Calculated properties

Q: What does r2SCAN+rVV10 give for a 4-layer stack of WS2 in AbA CaC AbA BcB stacking (sites lettered from the bottom, anions in capitals) (remark: not checked against measurements)?
A: The site-averaged electrostatic potential difference φ_2 − φ_1 (layers indexed bottom to top) is 60.3 mV, the electron transfer into layer 2 from the underlying layer 1 is -1.73 ×10¹² cm⁻², the site-averaged electrostatic potential difference φ_3 − φ_2 (layers indexed bottom to top) is -54.5 mV, the electron transfer into layer 3 from the underlying layer 2 is 1.71 ×10¹² cm⁻², the site-averaged electrostatic potential difference φ_4 − φ_3 (layers indexed bottom to top) is -60.5 mV and the electron transfer into layer 4 from the underlying layer 3 is 1.70 ×10¹² cm⁻².